- La₆OsCl₁₀ [P1̄]: r2SCAN+rVV10 stiffness coefficient c24 0.9 GPa, stiffness coefficient c25 -0.3 GPa, stiffness coefficient c26 -4.7 GPa, stiffness coefficient c34 -3.7 GPa, stiffness coefficient c35 -3.8 GPa, stiffness coefficient c36 0.3 GPa
- CsYFeCl₆ [C2]: r2SCAN+U+rVV10 energy above the convex hull 50 meV atom⁻¹, density ρ 2.76 g cm⁻³
- Ti₃Ga₂Al [C2/c]: r²SCAN Al 3p electron count per atom (filled states) 2.3, barycentre of the filled part of the Al 3p band referenced to the Fermi energy -2.87 eV
- Ti₂NiZn [Pmma]: r²SCAN net magnetic moment μ 0.00 Bohr magnetons per atom
- V3(P2O7)2 [P-1]: r2SCAN+U+rVV10 net magnetic moment μ 0.00 Bohr magnetons per atom
- Ba₃LaRh₂O₉ [P3̄m1]: r²SCAN magnetic moment at the Rh site 0.73 μ_B
- CoVO₃ [P1̄]: r2SCAN+U EFG Vzz (Co) 9.23 ×10²¹ V/m², EFG asymmetry parameter η at the Co site 0.38, Co quadrupolar coupling magnitude 93.7 MHz, Co NQR frequency ν_NQR (highest line) 19.8 MHz, EFG Vzz (V) 4.09 ×10²¹ V/m², EFG asymmetry parameter η at the V site 0.52
- Sc₈Se₃S₄ [C2/m]: r²SCAN bulk elastic modulus 88 GPa